Computed values

RuSr$_2$LiO$_6$ (Fm-3m), neutral antisite Ru on the Li sublattice (Ru$_{\mathrm{Li}}$), 40-atom supercell, referenced to the pure elements; optB88-vdW (remark: doubtful: it includes the strain energy of another functional's geometry); defect formation energy 0.73 eV